First-principles data

formula  space group  case  functional  remark  result
Sr$_{3}$CoNbO$_{7}$  Aea2  -  DFT-HSE06  -  calculated band-gap energy 1.9 eV
Os$_{2}$MnSi  Fm-3m  -  DFT-r2SCAN  -  formation enthalpy -0.3 eV/atom
BaGeO$_{3}$  P2$_{1}$  -  DFT-r2SCAN  -  incompressibility 60 GPa
Li$_{8}$Cu$_{7}$In$_{16}$S$_{32}$  P-4  NM calculation  DFT-r2SCAN  -  mass density 3.99 g/cm3; energy of cohesion 3.61 eV/atom; DOS at E$_{F}$ 0.28 per eV per atom
luzonite Ga3AlAs4  P-43m  -  DFT-r2SCAN  -  modulus of elasticity in shear 47 GPa; Young's modulus (Y) 116 GPa
Cu$_{2}$TiO$_{3}$  C2/m  -  DFT-r2SCAN  -  mean atomic volume 11 Å3/atom
Ti$_{2}$Pd$_{2}$In(201) slab  P4/mbm  -  DFT-r2SCAN  -  r2SCAN molecular adsorption energy of CH$_{4}$ -0.22 eV
Ag$_{3}$Al$_{5}$S$_{9}$  Cc  -  r2SCAN+rVV10  -  mean atomic volume 21 Å3/atom
Nb$_{2}$W$_{3}$Re$_{3}$N$_{12}$  P-62m  -  DFT-PBEsol  -  modulus of elasticity in shear 154 GPa; Young's modulus (Y) 385 GPa
Zn$_{4}$AlAsS$_{4}$  I-4  P$_\text{S}$ center  the study of a defect (r2SCAN, along one configuration coordinate)  -  room-temperature linewidth of the acceptor emission band 0.27 eV; HR factor of the defect 8.7
V$_{2}$O$_{5}$(001) slab  Pmmn  -  DFT-r2SCAN  -  IP 9.1 eV
Y$_{5}$Ni$_{2}$Br$_{2}$  I4/mcm  -  DFT-r2SCAN  -  formation enthalpy -0.7 eV/atom
ScTa2N2  R-3m  (01-15) surface  DFT-r2SCAN  -  surface energy per unit area 2.0 J/m^2
SrRu$_{8}$O$_{20}$  P-42$_{1}$m  -  DFT-r2SCAN  -  mean atomic volume 12 Å3/atom
(001)-oriented GaCsSi3P4 surface  P21/m  atoms: as cut  r2SCAN+rVV10  -  semilocal ionization energy 1.16 eV; electron affinity χ from a semilocal functional -0.45 eV
ScIrO$_{3}$  R-3  Y$_\text{Sc}$ center  the study of a defect (r2SCAN, against HSE06's band edges, with one trapped carrier's self-interaction removed)  -  defect formation energy E$_{f}$ (E$_{F}$ at midgap, most favorable chemical potentials) 0.38 eV
Tm$_{6}$Ni$_{16}$Si$_{7}$  Fm-3m  -  DFT-r2SCAN  -  mass density 9.20 g/cm3; signed distance to the hull of all other phases (positive above) 3 meV per atom; DOS at E$_{F}$ 0.66 per eV per atom
HgRh$_{2}$S$_{4}$  P2/m  -  DFT-r2SCAN  -  mass density 6.02 g/cm3; signed distance to the hull of all other phases (positive above) 96 meV per atom; energy of cohesion 3.76 eV/atom
SrCu$_{9}$In$_{2}$  P4/mbm  -  DFT-r2SCAN  -  magnetic moment 0.0 Bohr magnetons per atom
BaSrTi$_{2}$O$_{6}$  C2/c  -  DFT-r2SCAN  -  activation energy for electron hopping 0.23 eV
NbCr4N  P4/nmm  -  DFT-r2SCAN  -  surface energy of the most stable facet and termination 1.16 J/m^2; work function Φ for the most stable facet and termination 2.65 eV
Hf$_{8}$BC$_{3}$N$_{4}$  R-3m  -  DFT-PBEsol  -  modulus of elasticity in shear 187 GPa; Young's modulus (Y) 451 GPa
FeNiB  C2  -  DFT-r2SCAN  the magnetic order is undecided  maximum local magnetic moment 2.43 Bohr magnetons; saturation magnetization 1.10 T; absolute value of the spin polarization at E$_{F}$ 43 %; E(lowest non-FM order) − E(FM) 1 meV per magnetic atom
LaLuVO$_{5}$  Pnma  -  DFT-HSE06  -  mean atomic volume 14 Å3/atom